Compound; Symmetry; Method; Result
La3CTe; P21/m; r2SCAN+rVV10; "stiffness coefficient c11 90.0 GPa; stiffness coefficient c12 50.2 GPa; stiffness coefficient c13 32.9 GPa; stiffness coefficient c22 106 GPa; stiffness coefficient c23 24.2 GPa; stiffness coefficient c33 80.0 GPa"
hafnium gold silicide (Hf4AuSi4); C2/m; r²SCAN; stiffness coefficient c46 12.8 GPa